Calculated properties

Crystal & Space group & Method & Remark & Result \\
\hline
rhombohedral CaIn₂P₂ & R3̄m & r²SCAN+rVV10 & - & magnitude of e²qQ/h at the In site 195 MHz; frequency of the uppermost In NQR line 32.5 MHz; electric field gradient Vzz at P -2.46 ×10²¹ V/m²; η of the EFG at P 0.00 \\
La6MgZn2 & Immm & DFT (r2SCAN) & - & average volume of lanthanum atoms by Bader partitioning 33.0 Å³; average volume of magnesium atoms by Bader partitioning 32.7 Å³; average volume of zinc atoms by Bader partitioning 27.8 Å³ \\
tetragonal Fe₄GeMn₂Si & P4̄m2 & DFT (r2SCAN) & - & electric field gradient Vzz at Mn 2.60 ×10²¹ V/m²; η of the EFG at Mn 0.22; magnitude of e²qQ/h at the Mn site 20.8 MHz; frequency of the uppermost Mn NQR line 6.17 MHz; electric field gradient Vzz at Ge 0.29 ×10²¹ V/m²; η of the EFG at Ge 0.00 \\
cubic CPbTm₃ & Pm3̄m & DFT (r2SCAN) & - & average volume of thulium atoms by Bader partitioning 17.0 Å³; average volume of lead atoms by Bader partitioning 42.2 Å³; average volume of carbon atoms by Bader partitioning 17.6 Å³ \\
orthorhombic CsO₆PoSb & Imma & DFT (r2SCAN) & - & theoretical Eg^dir 0.50 eV; theoretical energy gap including spin-orbit interaction 0.36 eV \\
Ac(HF)(BF4)2F & P21/m & DFT (r2SCAN) & - & electric field gradient Vzz at Ac 22.9 ×10²¹ V/m²; η of the EFG at Ac 0.00; electric field gradient Vzz at H 3.17 ×10²¹ V/m²; η of the EFG at H 0.02; magnitude of e²qQ/h at the H site 0.219 MHz; frequency of the uppermost H NQR line 0.166 MHz \\
tetragonal CoNiSi₂Sr & I4̄m2 & DFT (r2SCAN) & - & Sr-4d N(EF) per eV per Sr atom 0.32; Co-3d N(EF) per eV per Co atom 0.52; Ni-3d N(EF) per eV per Ni atom 0.31; Si-3p N(EF) per eV per Si atom 0.30 \\
orthorhombic AgBa₄CuO₆ & Cmcm & r²SCAN+U & - & electric field gradient Vzz at Ag -18.7 ×10²¹ V/m²; η of the EFG at Ag 0.11; electric field gradient Vzz at Cu -6.39 ×10²¹ V/m²; η of the EFG at Cu 0.41; magnitude of e²qQ/h at the Cu site 34.0 MHz; frequency of the uppermost Cu NQR line 17.5 MHz \\
Mg5CuAg4 & P4/mmm & DFT (r2SCAN) & - & reflectivity for light of wavelength 450 nm 82 %; reflectivity for light of wavelength 550 nm 79 %; reflectivity for light of wavelength 633 nm 68 %; reflectivity for light of wavelength 650 nm 67 % \\
monoclinic BiNaO₈Se₂ & C2/m & r²SCAN shifted to the HSE06 gap & - & photon energy at which the direct absorption coefficient reaches 1 μm⁻¹ 4.95 eV; theoretical absorption onset energy minus bandgap 0.32 eV; photon energy at which the direct absorption coefficient reaches 10 μm⁻¹ 5.24 eV; direct absorption coefficient at 589 nm 0.00 per μm; limiting efficiency of a 0.5-micrometre-thick solar cell based on the direct absorption spectrum 0.0 % \\
triclinic AgBr₅Mn & P1 & r²SCAN+U+rVV10 & - & mn* at 14° to the bc-plane normal 9.9 m0; electron effective mass at 2° from the b axis 15 m0 \\
Y2ScAs3 & I4/mmm & DFT (r2SCAN) & metallic, and in good metals electrons carry most of the heat & Pugh's ductility index (B/G) 1.45; longitudinal acoustic velocity 5.50 km/s; S-wave velocity VS 3.30 km/s; mean sound speed 3.65 km/s; Debye temperature 380 K; minimum lattice thermal conductivity 0.82 W m-1 K-1 \\